Calculated properties

B3LYP-D4/C-PCM run on second transition state in the aqueous oxidation of the Si-H bond of Si(OH)-H on an edge of a ten-atom cage cut from silicon and capped with H, as on a (100) face (a cluster model of silicon) by H2O2 with NH3, 3 further explicit waters, etchant at 1 mol/L, its parts already together, multistep oxidation; at this point: H-O forms, Si-H breaks, O-O breaks and H transfer finished: Si-H distance (bond to the leaving group) = 1.616 Å, magnitude of the imaginary frequency = 642 cm-1
ωB97X-D3(BJ) run on the gas-phase protolysis SiH3N(CH3)2 + CH3CH2OH → SiH2(N(CH3)2)(OCH2CH3) + H2 finished: Si-H distance (reacting bond in the first reactant) = 1.49 Å, Si-H Mayer bond order (reacting bond in the first reactant) = 0.95, Hirshfeld charge on the Si in the first reactant = 0.34 e, H-O distance (reacting bond in the second reactant) = 0.96 Å, H-O Mayer bond order (reacting bond in the second reactant) = 0.98
B3LYP-D4/C-PCM run on second transition state in the aqueous oxidation of the Si-H bond of SiH2(GeH3)-H (a cluster model of SiGe) by ClO⁻, 3 further explicit waters, etchant at 1 mol/L, multistep oxidation; at this point: H-O forms, Si-H breaks and O-Cl breaks finished: Si-H distance (bond to the leaving group) = 1.567 Å, magnitude of the imaginary frequency = 465 cm-1
B3LYP-D4/C-PCM run on the first transition state in the aqueous cleavage of the Si-H bond of Si(OSiH3)(SiH3)2-H (a cluster model of silicon's native oxide) by water (helped by NH3), 3 further explicit waters, etchant at 1 mol/L, associative path; at this point: Si-O forms and H transfer finished: Si-H distance (bond to the leaving group) = 1.477 Å, magnitude of the imaginary frequency = 910 cm-1, Si-O distance (forming bond) = 2.305 Å, angle between the forming bond and the bond to the leaving group = 76 degrees
ωB97X-D3(BJ) run on initial complex of SiHI₂CH₃ with Al(CH₃)₃ on the gas-phase ligand-exchange pathway to SiI₂(CH₃)₂ + AlH(CH₃)₂, 2S+1 = 1 finished: Si-H distance (bond that the reaction breaks) = 1.47 Å, Si-H Mayer bond order (bond that the reaction breaks) = 0.94, Al-C distance (bond that the reaction breaks) = 1.97 Å, Al-C Mayer bond order (bond that the reaction breaks) = 1.03, Si-C distance (bond that the reaction forms) = 3.71 Å, Si-C Mayer bond order (bond that the reaction forms) = 0.00
ωB97X-D3(BJ) run on the reactant complex of the gas-phase ligand exchange SiH(N(CH3)2)3 + AlCl3 → SiCl(N(CH3)2)3 + AlHCl2, singlet finished: Si-H distance (bond that the reaction breaks) = 1.47 Å, Si-H Mayer bond order (bond that the reaction breaks) = 1.00, Al-Cl distance (bond that the reaction breaks) = 2.12 Å, Al-Cl Mayer bond order (bond that the reaction breaks) = 1.09, Si-Cl distance (bond that the reaction forms) = 3.58 Å, Si-Cl Mayer bond order (bond that the reaction forms) = 0.04
B3LYP-D4/C-PCM run on the second transition state in the aqueous oxidation of the Si-H bond of SiH(SiH3)2-H (a cluster model of silicon) by HO2⁻, 4 further explicit waters, etchant at 1 mol/L, multistep oxidation; at this point: H-O forms, Si-H breaks and O-O breaks finished: Si-H distance (bond to the leaving group) = 1.620 Å, magnitude of the imaginary frequency = 640 cm-1
B3LYP-D4/C-PCM run on intermediate in the aqueous cleavage of the Si-H bond of Si(SiH3)F2-H (a cluster model of silicon) by HF with H3O⁺, 3 further explicit waters, etchant at 1 mol/L, its parts already together, associative path; at this point: adduct finished: Si-H distance (bond to the leaving group) = 1.477 Å